Calculated properties

## Ge$_{2}$Pd$_{2}$Tb (space group I4/mmm), (100) face, 4.2 Å film
DFT (PBEsol) results
magnetic moment per atom: 1.16 μB/atom

## MnPPd (space group P4/nmm), (100) face, 7.3 Å film
DFT (PBEsol) results
magnetic moment per atom: 0.78 μB/atom

## CaMnNiP2(100) (space group I-4m2, #119), thickness t = 5.7 Å
DFT (PBEsol) results
magnetic moment per atom: 0.30 μB/atom

## MoMn2B4 (space group Immm), (100) surface, 7.5 Å film
DFT (PBEsol) results
magnetic moment per atom: 0.58 μB/atom